r²SCAN gives an O atom (neighbours Zn at 1.95 Å (which has 4 O), Zn at 1.98 Å (5 O), In at 2.16 Å (6 O), Zn at 2.17 Å (5 O); H at 2.28 Å; 2.28 Å from the defect) at interstitial H (charge 0; as H on metal; nearest metals Zn at 1.7 Å, Zn at 2.3 Å, In at 2.7 Å, Ga at 2.7 Å and Zn at 3.0 Å) in amorphous In-Ga-Zn oxide (In:Ga:Zn = 1:1:2) (remark: a learned potential made the glass; this form is never the stable one in HSE06) a s contribution to the local spin moment in the PAW sphere of 0.005 electrons and a np↑ − np↓ within the atomic PAW sphere of 0.149 electrons.
r²SCAN+rVV10 predicts that a free-standing (010) film of 6 cation layers cut from monoclinic (P21/c) HfO2 (with 1 HCl taken up on each face per 26 Å² cell) (remark: not checked against measurements) has a mean Bader charge of the cations in cation layer 1, counted inward from the surface and averaged over the two faces of 2.60 e, a mean Bader charge of the cations in cation layer 2, counted inward from the surface and averaged over the two faces of 2.65 e and a mean Bader charge of the cations in cation layer 3, counted inward from the surface and averaged over the two faces of 2.65 e.
B2GP-PLYP-D3(BJ)//ωB97X-D3(BJ) predicts that the gas-phase dissociative electron attachment e⁻ + ZrF3(NH2) → ZrF2(NH2) + F⁻ (remark: not checked against measurements) has a thermochemical threshold at 0 K of 3.31 eV.
transition-state theory on r²SCAN+rVV10 gives RuO4 adsorbed on a full inhibitor layer of 1,3-dimethylimidazol-2-ylidene (bound by IMe + H* → C5H9N2*; 0.7 per nm²) on methylated a-SiO2 representing SiOCH, with surface densities of 2.8 nm⁻² for Si-CH3 and 1.4 nm⁻² for OH (cell footprint 1.45 nm², gas pressure set to 10 Pa) (remark: not checked against measurements; one patch of a glass that a learned potential made; the slab may have a lower form; with estimated vibrations) a log10(equilibrium coverage) of the molecularly adsorbed species at 250 °C, as a fraction of sites and with reactions neglected of -7.5.
CCSD(T)//ωB97X-D3(BJ) gives the gas-phase dissociative ionization e⁻ + AsH2(CF3) → AsH2⁺ + CF3 + 2 e⁻ (remark: not checked against measurements) a thermochemical threshold at 0 K of 12.04 eV.
rev-vdW-DF2//r²SCAN+rVV10 predicts that the etch step *MoCl2 + *Cl → MoCl3(g) (the Mo is an adatom, and takes Cl from the terrace) on Mo(110) bearing 0.9 terrace Cl per nm² (cell area 1.12 nm²) (remark: not checked against measurements; other bonds change too) has a forward activation energy of 1.03 eV and a reverse activation barrier relative to the adsorbed products of 0.40 eV.
HSE06 gives a cobalt atom occupying a boron lattice site (Co_B) in zinc-blende BP (F-43m) (charge state +1, 1 unpaired electron) (remark: rough, as its spin state depends on the k-points) a smallest eigenvalue of the on-site force-constant matrix of Co of 17.9 eV/Å², a Co self-force constant in the principal direction of intermediate stiffness of 17.9 eV/Å² and an on-site spring constant k_max of cobalt in the direction of greatest stiffness of 22.8 eV/Å².
r²SCAN+rVV10 on r²SCAN geometries predicts that cleavage on the (101) plane of NiSi (Pnma) (MnP-type structure, axes b < a < c, cut between atomic planes 0.71 Å apart, with Si outermost on both sides) (remark: not checked against measurements) has a relaxed cleavage energy (sum over both faces, 1×1 cell) of 4.30 J/m², an unrelaxed work of separation (both surfaces combined) of 4.70 J/m² and an ideal cleavage strength (rigid separation, estimated at the opening where the r2SCAN stress peaks) of 33.3 GPa.
r²SCAN on r²SCAN+rVV10 geometries gives the reaction P=O + NH3 → P(NH2)-OH of one molecule with one P=O bond in P-doped silica glass (PSG, atomic P/Si = 1/8, Si32P4O74 supercell) (at one 1.45 Å P=O bond of the attacked PO4 unit, selected for low transition-state energy, the doubly bonded O bound to 1 P) (remark: barely checked against measurements; the glass is a bond-switching model; probably about 0.2 eV too low, to judge by coupled cluster on molecules) a TS energy (relative to the isolated molecule and bare glass) of 1.36 eV.
rev-vdW-DF2//r²SCAN+rVV10 predicts that the reaction S(surface) + 1/2 F2(g) → F(surface) + 1/2 S2(g) on 1L MoS2, fluorine-for-sulfur substitution, 5.7 atoms/nm² (cell area 1.40 nm²) (remark: not checked against measurements; a rebuilt layer, which a real surface needn't reach) has an average reaction energy from zero to this coverage of -0.18 eV.
r²SCAN gives decohesion between adjacent (110) planes in BN (F-43m) (both surfaces B–N terminated, initial interplanar distance 1.28 Å at the cleavage plane) a normal traction Tn at rigid opening δ = 1.4 Å of 24.6 GPa, a normal traction Tn at rigid opening δ = 1.9 Å of 8.87 GPa, a normal traction Tn at rigid opening δ = 2.6 Å of 2.61 GPa and a normal traction Tn at rigid opening δ = 3.6 Å of 0.57 GPa.
rev-vdW-DF2 on r²SCAN+rVV10 geometries gives one Al atom on free-standing graphene with a four-atom hole (one C and its three neighbours) whose 6 rim atoms each carry one H (remark: not checked against measurements) a cross-layer diffusion barrier starting at the landing site of 1.34 eV.
harmonic transition-state theory on r²SCAN+rVV10//rev-vdW-DF2 predicts that the reaction SiF* + H* → HF* + Si* on Rh(111) (remark: the same calculation in rev-vdW-DF2 missed its lab check on barriers; the slab's lower magnetic state isn't used) has a log₁₀(k1/s⁻¹), forward step, per site with θ = 1 for each adsorbed reactant, T = 200 °C of -13.3, a log₁₀(k1/s⁻¹), forward step, per site with θ = 1 for each adsorbed reactant, T = 300 °C of -8.6, a log₁₀(k1/s⁻¹), forward step, per site with θ = 1 for each adsorbed reactant, T = 400 °C of -5.3 and a base-10 logarithm of the per-site reverse rate constant in s⁻¹ at 300 °C and unit coverages of 9.2.
transition-state theory on HSE06-D3(BJ)//r²SCAN+rVV10 gives the reaction N-H* + WF6 → N-WF5* + HF on amorphous Si3N4 with 4.3 NH2 and 4.3 NH per nm² (1.16 nm² cell, gas at 10 Pa) (remark: r2SCAN+rVV10 missed its lab check on sticking probabilities; its edge-sharing tetrahedra may be unusually reactive; one patch of a glass that a learned potential made; the saddle may be that of another motion; the slab has a lower form) a log10(k_−1/s⁻¹) for the reverse step at 250 °C of 12.3 and a log10 of the reaction probability per surface collision at 250 °C of 0.0.
rev-vdW-DF2 predicts that a single Ru dopant replacing a host atom 2.5 Å under the Cu(110) surface has a h_Ru above the clean-surface top atomic plane of -2.44 Å, an off-site displacement of Ru of 0.03 Å, a Ru–Cu NN distance of 2.49 Å, a net Bader charge of Ru of -0.20 e and a maximum host-atom displacement of 0.05 Å.
r²SCAN predicts that a zinc divacancy (V_Zn–V_Zn) in GaInO4Zn (P2/m) (cation-ordered supercell, global-minimum configuration found per charge state) (remark: the pair may not be bound; not checked against measurements) has a (-/3-) thermodynamic transition level above the valence band edge of 0.97 eV, a ∂(ε(-1/-3) − E_VBM)/∂P of -5 meV/GPa and a shift per unit pressure of the (-1/-3) trap depth measured from the conduction band edge, EC − ET of 25 meV/GPa.
r²SCAN on HSE06 geometries gives a fluorine–vacancy defect pair (F_O–V_Si) in sinoite (N2OSi2) (-2 charge state, S = 1/2, symmetry close to C1) an integrated spin density summed over all F sites of 0.00 electrons, an integrated spin density summed over all N sites of 0.97 electrons, an integrated spin density summed over all O sites of 0.00 electrons and an integrated spin density summed over all Si sites of 0.02 electrons.
DLPNO-CCSD(T)/CBS//B3LYP-D4 plus ωB97M-V/SMD solvation gives the aqueous cleavage of the Si-C bond of Si(OH)3-CH3 (a cluster model of a low-k organosilicate) by water (helped by NH3) (3 further explicit waters, etchant at 1 mol/L, associative path) (remark: this method missed its lab check) a ΔG of the reactant complex vs. separated reactants (25 °C) of 18.1 kJ/mol, a first transition-state free energy with respect to infinitely separated reactants (silicon–oxygen bond formation and hydrogen transfer, 25 °C) of 75.7 kJ/mol, a free energy of the adduct intermediate relative to the isolated reactants at 25 °C of 72.8 kJ/mol, a Gibbs energy at 25 °C of the second transition state, where the Si–C bond is cleaved and hydrogen is transferred, referenced to infinitely separated reactants of 171.0 kJ/mol and a product-complex free energy at 25 °C, referenced to the free reactants of -68.0 kJ/mol.
LAK on r²SCAN geometries gives a Zn atom (bonded to 4 O; to 5 O without the defect; 3.68 Å from the defect) at interstitial H (charge -1; as H on metal; nearest metals In at 1.8 Å, In at 2.2 Å, Ga at 2.9 Å, In at 3.0 Å and Zn at 3.7 Å) in amorphous In-Ga-Zn-O (In:Ga:Zn = 3:1:1) (remark: such values missed their lab check; a learned potential made the glass; usually not the lowest form at this charge; includes a lasting rearrangement of the glass) a ⁶⁷Zn C_Q of 49.3 MHz.
HSE06 gives an O vacancy with added NH near the interface of amorphous Al2O3 on amorphous InGaZnO4 (0.4 Å into the amorphous Al2O3 from interface 2) (remark: one site in one model; includes a wider rearrangement of the stack; an unsure charge correction; a lower structure may be missing; the passivant doesn't stay bonded at the defect; not checked against measurements) an energy of the passivating reaction with atom exchange against N2 and H2 molecules (negative when exothermic), Fermi level mid-gap in amorphous InGaZnO4 of 0.51 eV and an E_pass for NH3 passivation with H2 evolution, negative if exothermic, EF = midgap of amorphous InGaZnO4 of 1.62 eV.
r²SCAN with half a core hole predicts that an O atom (neighbours In at 2.07 Å (which has 5 O), In at 2.12 Å (6 O), In at 2.15 Å (6 O)) in amorphous In-Ga-Zn-O (In:Ga:Zn = 2:1:1) (no defects, quench #1, broadening = 1 eV, energy calibrated to expt. ZnO peak) (remark: not checked against measurements; a learned potential made the glass) has an O K-edge XANES peak height (absolute cross section, peak 1 of 5) of 0.95 Mb, an oxygen K-edge photoabsorption cross section at peak 2 of 5 of 0.70 Mb, a peak absorption cross section σ_peak at the oxygen K edge (3rd peak out of 5) of 0.85 Mb, an O K-edge XAS peak cross-section (peak 4 of 5) of 0.57 Mb and an O K-edge XAS peak cross-section (peak 5 of 5) of 0.53 Mb.
RPBE-D3//r²SCAN+rVV10 predicts that PH3 adsorbed on Si(100)-(2×1), with one OH and one H on each dimer, and every OH on the same side of the row (coverage 0.85 per nm², intact) (remark: not checked against measurements) has an E_ads (negative for stable adsorption) of -0.29 eV.
LDA gives a periodic (110) heterostructure of alternating SrTiO3 and LaAlO3 perovskite layers (cation planes per layer: 3 and 1 alternating, stress: 0, space group: P21/m, axes: pseudocubic, a ≤ b) (remark: the same calculation in r2SCAN+rVV10 missed its lab check; omits the quantum motion that keeps real SrTiO3 non-polar) a soft-mode wavenumber along a of 115 cm-1, a frequency of the b-polarised soft phonon of 115 cm-1, a polar soft-mode frequency ωSM along c of 86 cm-1, a relative weight of the soft mode in the phonon part of the permittivity (E ∥ a) of 0.12, a relative weight of the soft mode in the phonon part of the permittivity (E ∥ b) of 0.11 and a soft-mode fraction of the ionic dielectric constant along c of 0.17.
r²SCAN+rVV10//rev-vdW-DF2 gives the fragmentation of adsorbed COOH into CO and OH adspecies on Al-terminated Al3Ti(110) (remark: not checked against measurements) a reaction energy at infinite separation of the adsorbed species of -1.21 eV.